a vacancy of O at the 180° domain wall on (010) in polar orthorhombic (Pca21) HfO2, with the tetragonal pattern kept and the polar layers in register, at -1% biaxial strain across the polar axis, charge +2, defect at (0.25, 0.75, 0.25) of the non-polar parent's cell, 3-fold O site, one defect per 53 Å² of wall | LDA on r2SCAN+rVV10 geometries (remark: not checked against measurements; uncorrected for its images' field, which can attract the wall) | absolute difference in defect energy between the two domains: 0.023 eV
Al on the Zr sublattice at the 180° domain boundary on (100) in polar orthorhombic ZrO₂ (Pca2_1, No. 29), with the tetragonal pattern reversed and the polar layers in register, charge -1, defect at (0, 0, 0) of the non-polar parent's cell, one defect per 51 Å² of wall | r2SCAN on r2SCAN+rVV10 geometries (remark: not checked against measurements; uncorrected for its images' field, which can attract the wall) | absolute difference in defect energy between the two domains: 0.007 eV
Sr on the Hf sublattice at the 180° domain boundary on (010) in polar orthorhombic Hf₀.₅Zr₀.₅O₂ (Pca2_1, No. 29), with the tetragonal pattern kept and the polar layers in register, cations ordered in planes that alternate along c, charge -2, defect at (0, 0, 0) of the non-polar parent's cell, one defect per 53 Å² of wall | PBEsol on r2SCAN+rVV10 geometries (remark: not checked against measurements; uncorrected for its images' field, which can attract the wall) | absolute difference in defect energy between the two domains: 0.000 eV
Zr on the Hf sublattice at the 180° domain boundary on (100) in polar orthorhombic HfO₂ (Pca2_1, No. 29), with the tetragonal pattern kept and the polar layers in register, charge 0, defect at (0.5, 0, 0.5) of the non-polar parent's cell, one defect per 51 Å² of wall | r2SCAN on r2SCAN+rVV10 geometries (remark: not checked against measurements) | absolute difference in defect energy between the two domains: 0.000 eV
Si in place of Hf paired with a vacancy of O at the 180° domain wall on (010) in polar orthorhombic (Pca21) Hf0.5Zr0.5O2, with the tetragonal pattern kept and the polar layers in register, cations ordered in planes that alternate along c, charge 0, defect at (0, 0, 0) and (0.25, -0.25, 0.25) of the non-polar parent's cell, 3-fold O site, one defect per 53 Å² of wall | HSE06 on r2SCAN+rVV10 geometries (remark: not checked against measurements; the defect partly reverses its neighbours) | absolute difference in defect energy between the two domains: 0.327 eV
La in place of Hf paired with a vacancy of O at the head-to-tail 90° domain wall on (011) in polar orthorhombic (Pca21) HfO2, a twin that exchanges b and c, by the operation (a,c,b), charge +1, defect at (0.5, 0, 0.5) and (0.25, -0.25, 0.75) of the non-polar parent's cell, 3-fold O site, one defect per 74 Å² of wall | LDA on r2SCAN+rVV10 geometries (remark: not checked against measurements; the periodic cell distorts the wall's potential step; uncorrected for its images' field, which can attract the wall) | absolute difference in defect energy between the two domains: 0.326 eV
Al in place of Hf paired with a vacancy of O at the 180° domain wall on (010) in polar orthorhombic (Pca21) HfO2, with the tetragonal pattern kept and the polar layers in register, charge +1, defect at (0, 0, 0) and (0.25, -0.25, 0.25) of the non-polar parent's cell, 3-fold O site, one defect per 53 Å² of wall | PBEsol on r2SCAN+rVV10 geometries (remark: not checked against measurements; the defect partly reverses its neighbours; uncorrected for its images' field, which can attract the wall) | absolute difference in defect energy between the two domains: 0.678 eV
La on the Hf sublattice at the 180° domain boundary on (010) in polar orthorhombic Hf₀.₅Zr₀.₅O₂ (Pca2_1, No. 29), with the tetragonal pattern kept and the polar layers in register, cations ordered in planes that alternate along c, charge -1, defect at (0, 0, 0) of the non-polar parent's cell, one defect per 53 Å² of wall | LDA on r2SCAN+rVV10 geometries (remark: not checked against measurements; uncorrected for its images' field, which can attract the wall) | absolute difference in defect energy between the two domains: 0.000 eV